DFT results

baddeleyite (zirconium(IV) oxide), lanthanum–titanium complex (LaZr–TiZr), charge -2, spin 1/2, about C1 symmetry, nucleus: Zr with 7 O at 2.05 to 2.32 Å, 3.55 Å from the atom with the most spin; DD-PBE0 on HSE06 geometries (remark: hardly checked against measurements for such a metal; the isotropic part lacks core polarization); axial hyperfine parameter b of ⁹¹Zr (defined by A∥ = a + 2b) -0.35 MHz
ordered Hf0.5Zr0.5O2 (Pc, No. 7), sulfur-for-oxygen substitution (SO), polar orthorhombic phase, Hf and Zr in alternate (001) planes, charge -1, spin 1/2, on the O site with 1 Hf and 2 Zr at a mean 2.11 Å, about C1 symmetry, nucleus: Zr with 7 O at 2.09 to 2.22 Å, 3.19 Å from the atom with the most spin; DD-PBE0 on HSE06 geometries (remark: hardly checked against measurements for such a metal; the orbital term is left out, and may be large; the isotropic part lacks core polarization); axial hyperfine parameter b of ⁹¹Zr (defined by A∥ = a + 2b) -6.09 MHz